With rev-vdW-DF2, we obtain for adsorbed cyclo-CCHCHCHCH on the (111) surface of molybdenum a shortest interfacial C–Mo bond, adsorbate C to surface Mo of 2.34 Å, a longest carbon-carbon bond length in the adsorbate of 1.47 Å and a longest C–H bond in the adsorbed species of 1.10 Å.